Calculated properties

1. otherwise H-covered Si(110), reaction BH2* + H* → BH* + H2(g) (elimination from an adsorbed fragment; the group's H leaves with the other site's H, and its B atom bonds to that site) at two bonded surface atoms (Si-BH2 and Si-H), 1.25 nm² cell: transition-state theory on HSE06-D3(BJ)//r2SCAN+rVV10 with a ωB97M-V cluster correction (remark: not checked against measurements; an unconfirmed saddle) base-10 logarithm of the rate constant in s⁻¹ for crossing the activation barrier at 400 °C -1.8, base-10 logarithm of the rate constant in s⁻¹ for crossing the activation barrier at 600 °C 1.9, base-10 logarithm of the rate constant in s⁻¹ for crossing the activation barrier at 800 °C 4.3, base-10 logarithm of the rate constant in s⁻¹ for crossing the activation barrier at 1000 °C 6.0
2. α-cristobalite SiO2(101) with 4.9 single silanols per nm², reaction O-TaCl4* + BH3 → O-TaHCl3* + BH2Cl (ligand swap with a co-reactant; following O-H* + TaCl5 → O-TaCl4* + HCl; the grafted Ta is bonded to one O and one OH of the surface), 1.63 nm² cell: transition-state theory on HSE06-D3(BJ)//r2SCAN+rVV10 (remark: not checked against measurements; the products lie above the transition state; the saddle may be that of another motion) log k (base 10, s⁻¹) referenced to the adsorbed state, T = 400 °C 7.7
3. otherwise H-covered Si(001)-2×1, with its top two layers of Ge, reaction Cl* + H* → HCl(g) (recombinative desorption) at neighbouring atoms of two dimers in one row (Ge-Cl and Ge-H), 2.36 nm² supercell: transition-state theory on HSE06-D3(BJ)//r2SCAN+rVV10 (remark: r2SCAN+rVV10 missed its lab check on barriers; the products lie above the transition state; the saddle may be that of another motion) log₁₀ of the first-order rate constant for barrier crossing at 400 °C, in s⁻¹ -0.9, log₁₀ of the first-order rate constant for barrier crossing at 600 °C, in s⁻¹ 2.7, log₁₀ of the first-order rate constant for barrier crossing at 800 °C, in s⁻¹ 4.9, log₁₀ of the first-order rate constant for barrier crossing at 1000 °C, in s⁻¹ 6.4